Simulation summary

| crystal | symmetry | case | method | remark | result |
|---|---|---|---|---|---|
| Nb4AlTe8 | F-43m, no. 216 | - | GGA-PBE | doubtful | density of states within about 0.4 eV of the Fermi energy 0.570 states/eV per atom |
| VWMoSi6 | Fmm2 | - | r2SCAN+SOC | doubtful: the average over energy may be far from the value at the Fermi level itself, and can even change the other way | density of states within about 0.4 eV of the Fermi energy 0.278 states/eV per atom |
| In2Ga2P3Bi | Cm | - | GGA-PBE | - | density of states within about 0.4 eV of the Fermi energy 0.103 states/eV per atom |
| TaSn2S3Se3 | - | neutral Sn vacancy (next to 2 S and 4 Se) in a sheet, 27-atom cell | r²SCAN | - | density of states within about 0.4 eV of the Fermi energy 0.171 states/eV per atom |
| Si2CGe | Pmn21, no. 31 | Al dopant on a Si site (3-fold site), 25% Al | GFN1-xTB (tight binding) | - | density of states within about 0.4 eV of the Fermi energy 0.092 states/eV per atom |
| Pt2Ni2SiGe3 | Pm, no. 6 | - | r2SCAN+rVV10 | - | density of states within about 0.4 eV of the Fermi energy 0.317 states/eV per atom |
| GaAl5N3As3 | P3m1, no. 156 | neutral interstitial N, 48-atom cell | PBE+D4 | - | density of states within about 0.4 eV of the Fermi energy 0.143 states/eV per atom |
| PtNiGe2 | Pmn21 | - | rev-vdW-DF2 | - | density of states within about 0.4 eV of the Fermi energy 0.343 states/eV per atom |
| WVS4 | Amm2, no. 38 | neutral S-on-W antisite defect, under -3% of biaxial strain in the (10-10) plane, 24-atom cell | PBE+D3(BJ) | - | density of states within about 0.4 eV of the Fermi energy 0.474 states/eV per atom; spin polarization P close to the Fermi level -9.39 %; largest on-site spin moment 0.403 μB |
| Pt5SSe7Te2 | Cm | - | r2SCAN+rVV10 | - | density of states within about 0.4 eV of the Fermi energy 0.248 states/eV per atom |
| Pb4C3Ge | P-4m2, no. 115 | neutral C-on-Pb antisite defect (next to 2 C), 32-atom cell | rev-vdW-DF2 | - | density of states within about 0.4 eV of the Fermi energy 0.210 states/eV per atom |
| WMn2Sn | Fm-3m | Ti substituting for W, 12.5% Ti | LDA | doubtful | density of states within about 0.4 eV of the Fermi energy 0.631 states/eV per atom |
| bct Sn | I4/mmm | - | GGA-PBE | - | density of states within about 0.4 eV of the Fermi energy 0.529 states/eV per atom |
| Cr3Ga | Pm-3n | Ge substituting for Ga, 12.5% Ge | GGA-PBEsol | - | density of states within about 0.4 eV of the Fermi energy 0.667 states/eV per atom |
| Rb2IrF6 | P-3m1, no. 164 | - | r²SCAN | doubtful | density of states within about 0.4 eV of the Fermi energy 0.221 states/eV per atom; spin polarization P close to the Fermi level -85.01 % |
| HfTiSe4 | P-3m1, no. 164 | neutral interstitial O atom, 24-atom cell | PBE+D3(BJ) | - | density of states within about 0.4 eV of the Fermi energy 0.165 states/eV per atom |
| WSnSe4 | P-6m2, no. 187 | - | r²SCAN | doubtful: the average over energy may be far from the value at the Fermi level itself, and can even change the other way | density of states within about 0.4 eV of the Fermi energy 0.229 states/eV per atom |
| Hf3SnSe8 | P-3m1, no. 164 | - | r²SCAN | - | density of states within about 0.4 eV of the Fermi energy 0.124 states/eV per atom |
| WP | I41md | - | GGA-PBE | - | density of states within about 0.4 eV of the Fermi energy 0.498 states/eV per atom |
| AlCu | P4/mmm | - | LDA | - | density of states within about 0.4 eV of the Fermi energy 0.303 states/eV per atom |
| W2GeSi3 | P2/m, no. 10 | - | rev-vdW-DF2 | - | density of states within about 0.4 eV of the Fermi energy 0.163 states/eV per atom |
| A15 V3Ga | Pm-3n | Cd substituting for Ga, 1 in 8 | GGA-PBE | doubtful | density of states within about 0.4 eV of the Fermi energy 1.437 states/eV per atom; total spin magnetic moment of the cell 0.002 μB |
| TiCrC2 | R-3m, no. 166 | Ta dopant on a Ti site, 1 in 7 | rev-vdW-DF2 | - | density of states within about 0.4 eV of the Fermi energy 0.557 states/eV per atom |
| Hf6C5 | C2/m, no. 12 | P dopant on a C site (site 3 of 3), 1 in 15 | GGA-PBEsol | - | density of states within about 0.4 eV of the Fermi energy 0.251 states/eV per atom |
| In2AlPSb2 | P3m1, no. 156 | neutral missing In atom (next to 1 P and 3 Sb), 24-atom cell | GGA-PBE | - | density of states within about 0.4 eV of the Fermi energy 0.303 states/eV per atom |
| Zr3CN2 | P-1 | S substituting for N (site 1 of 3), 1 in 8 | LDA | - | density of states within about 0.4 eV of the Fermi energy 0.291 states/eV per atom |
| NbMoS2Se2 | P3m1, no. 156 | Sb dopant on a Se site (next to 3 Mo), 1 in 8 | rev-vdW-DF2 | doubtful | density of states within about 0.4 eV of the Fermi energy 0.509 states/eV per atom |
| C54-TiSi2 | - | As dopant on a Si site, under +2.4% of biaxial strain in the (001) plane, 1 in 24 | LDA | - | density of states within about 0.4 eV of the Fermi energy 0.350 states/eV per atom |
| Ta5As4 | I4/m | neutral Ta vacancy (12-fold site), 27-atom cell | GGA-PBEsol | - | density of states within about 0.4 eV of the Fermi energy 0.436 states/eV per atom |
| B20 NiSi | P213, no. 198 | Ge dopant on a Si site, 6.25% Ge | GGA-PBE | - | density of states within about 0.4 eV of the Fermi energy 0.367 states/eV per atom |
| HfZrMo4 | F-43m | neutral C interstitial, 24-atom cell | GGA-PBE | - | density of states within about 0.4 eV of the Fermi energy 0.662 states/eV per atom |
| Mg2CdZnCu2O6 | Cm, no. 8 | - | GGA-PBE | - | density of states within about 0.4 eV of the Fermi energy 0.436 states/eV per atom; spin polarization P close to the Fermi level -67.81 %; largest on-site spin moment 0.589 μB; alloy formation enthalpy from the Cm parent compounds Mg2CdZn3O6 and Mg2CdCu3O6 16.37 meV/atom |